At the DFT (r2SCAN) level, InC [P6₃mc, #186] (on the lattice of InN) shows an average nearest-neighbour interatomic distance of 2.156 Å and an average distance from the C site to its 4 nearest neighbors of 2.166 Å.